{"compound": "C substituting for O, with H added, near the a-Al2O3/a-InGaZnO4 interface", "system": "1.2 Å into the a-InGaZnO4 from interface 1", "method": "r2SCAN", "remark": "one site in one model; includes a wider rearrangement of the stack; the passivant doesn't stay bonded at the defect; not checked against measurements", "binding energy of H relative to a free H atom (positive if bound), charge state +2 before and after binding [eV]": 2.70, "binding energy of H relative to a free H atom (positive if bound), charge state +1 before and after binding [eV]": 2.83}
{"compound": "C on N's site with added H near the interface of pseudomorphic Al0.25Ga0.75N on GaN(0001)", "system": "3.6 Å into the Al0.25Ga0.75N from interface 1, the Ga face, (0001), of GaN against Al0.25Ga0.75N", "method": "HISS", "remark": "one site in one model; not checked against measurements", "binding energy of H relative to a free H atom (positive if bound), charge state 0 before and after binding [eV]": 3.49, "binding energy of H in the p-type limit (EF at the GaN VBM, free-atom reference, positive if bound) [eV]": 3.04, "binding energy relative to an isolated H atom with the Fermi level at midgap of GaN (positive = bound) [eV]": 2.74, "binding energy with respect to free atomic hydrogen for a Fermi level at the GaN conduction-band edge (positive means favourable) [eV]": 0.71}
{"compound": "near-interfacial (V_O + H) defect in the a-Al2O3/bixbyite In2O3(001) heterostructure", "system": "0.0 Å into the a-Al2O3 from interface 2", "method": "HISS", "remark": "one site in one model; the defect moves or rebonds away from this site; the passivant doesn't stay bonded at the defect; its depth differs with its charge; not checked against measurements", "E_bind(H) (isolated-atom reference, exothermic positive, EF = E_CBM of bixbyite In2O3) [eV]": 3.02}
{"compound": "V_O with added H near the a-HfO2/a-InGaZn4O7 interface", "system": "0.6 Å into the a-InGaZn4O7 from interface 1", "method": "HISS", "remark": "one site in one model; the defect moves or rebonds away from this site; a lower state of another sort isn't counted; a lower structure may be missing; the passivant doesn't stay bonded at the defect; a nearby site is lower; includes a wider rearrangement of the stack; its depth differs with its charge; not checked against measurements", "binding energy of H relative to a free H atom (positive if bound), Fermi level at the CBM of amorphous InGaZn4O7 [eV]": 3.32}
{"compound": "H-decorated V_N near the interface between Al2O3 and GaN(0001)", "system": "1.5 Å deep in GaN, interface 1, Ga-face (0001) GaN/Al2O3", "method": "r2SCAN", "remark": "one site in one model; the defect moves or rebonds away from this site; includes a wider rearrangement of the stack; not checked against measurements", "binding energy of H relative to a free H atom (positive if bound), charge state +1 before and after binding [eV]": 0.50}
{"compound": "Si vacancy with added H near the interface of Si3N4 on Si(001)", "system": "in the silicon, 1.2 Å away from interface 1", "method": "HISS", "remark": "one site in one model; the defect moves or rebonds away from this site; includes a wider rearrangement of the stack; the passivant doesn't stay bonded at the defect; its rebonding leaves an atom further out short of a bond; its depth differs with its charge; not checked against measurements", "binding energy of H relative to a free H atom (positive if bound), charge state +1 before and after binding [eV]": 4.18}
{"compound": "nitrogen dangling bond with two Ga neighbours and one Al neighbour plus an added H atom, near the interface of Si3N4 grown on the polar faces of Al0.25Ga0.75N", "system": "1.1 Å deep in Al0.25Ga0.75N, interface 2, N-face (000-1) Al0.25Ga0.75N/Si3N4", "method": "HSE06", "remark": "one site in one model; a lower structure may be missing; not checked against measurements", "binding energy of H relative to a free H atom (positive if bound), charge state 0 before and after binding [eV]": 4.87, "binding energy of H in the p-type limit (EF at the Al0.25Ga0.75N VBM, free-atom reference, positive if bound) [eV]": 4.87, "binding energy relative to an isolated H atom with the Fermi level at midgap of Al0.25Ga0.75N (positive = bound) [eV]": 4.60, "binding energy with respect to free atomic hydrogen for a Fermi level at the Al0.25Ga0.75N conduction-band edge (positive means favourable) [eV]": 2.74}
{"compound": "H-decorated V_N near the interface between SiO2 and GaN(1-100)", "system": "d_int = 0.5 Å (in GaN, from interface #1)", "method": "r2SCAN", "remark": "one site in one model; includes a wider rearrangement of the stack; its depth differs with its charge; not checked against measurements", "binding energy of H relative to a free H atom (positive if bound), charge state +2 before and after binding [eV]": 3.12, "binding energy of H relative to a free H atom (positive if bound), charge state +1 before and after binding [eV]": 2.22, "binding energy relative to an isolated H atom with the Fermi level at midgap of GaN (positive = bound) [eV]": 2.76}